First-principles data

Task: estimate the r2SCAN result for CuMg$_7$ (No. 187).
Answer: principal EFG component V$_{zz}$ at the Cu site -0.20 ×10²¹ V/m², η of the EFG at Cu 0.00, Cu quadrupolar coupling magnitude 1.05 MHz and highest nuclear quadrupole resonance frequency of copper 0.526 MHz